Calculated properties

CaMg (Pm-3m); hybrid DFT (HSE06); near-Fermi-level density of states (DOS, window half-width ≈ 0.2 eV): 0.740 states/eV per atom; average electron speed at the Fermi level: 6.877 10⁵ m/s; polycrystalline shear modulus in the Voigt-Reuss-Hill approximation: 15.54 GPa; VRH-averaged elastic modulus E: 38.70 GPa; elastic modulus C11: 34.24 GPa; elastic modulus C12: 20.87 GPa
PdO2F (C222_1), ε_biax = +3% in the (010) plane; DFT-PBEsol; near-Fermi-level density of states (DOS, window half-width ≈ 0.2 eV): 0.525 states/eV per atom; strain energy per atom: 8.176 meV per atom; average in-plane stress (σxx + σyy)/2 (tensile > 0): 3.341 GPa